Crystal  Symmetry  System  Functional  Result
Na2YSbO4  #10  -  SevenNet-l3i5 (machine-learned potential)  wavenumber of the lowest-lying optical phonon at the Brillouin zone centre (negative if imaginary) -180.5 1/cm
MgIr3  Imm2  -2.25% biaxial strain in the (001) plane, other dimensions held  PET-OMat-S (machine-learned potential)  wavenumber of the lowest-lying optical phonon at the Brillouin zone centre (negative if imaginary) 127.0 1/cm
YHOSe  P21/m  -1.5% biaxial strain in the (001) plane  r²SCAN  wavenumber of the lowest-lying optical phonon at the Brillouin zone centre (negative if imaginary) 96.33 1/cm
B4N2PAs  P3m1  -  HISS  wavenumber of the lowest-lying optical phonon at the Brillouin zone centre (negative if imaginary) 145.0 1/cm
Au2GaAlSe4  #121  -  r²SCAN  wavenumber of the lowest-lying optical phonon at the Brillouin zone centre (negative if imaginary) -38.97 1/cm
K2CdSnS4  #121  at p = 1.5 GPa  r²SCAN  wavenumber of the lowest-lying optical phonon at the Brillouin zone centre (negative if imaginary) 69.72 1/cm; average ε_∞ 4.670; static refractive index n(0) averaged over directions 2.161; birefringence n_∥ − n_⊥ relative to the optic axis 0.274
ordered NbGa0.5Al1.5  #166  at p = 9 GPa  r²SCAN  wavenumber of the lowest-lying optical phonon at the Brillouin zone centre (negative if imaginary) 116.9 1/cm
ZrSe2I2  C2/m  +1% biaxial strain in the (001) plane  rVV10  wavenumber of the lowest-lying optical phonon at the Brillouin zone centre (negative if imaginary) 41.46 1/cm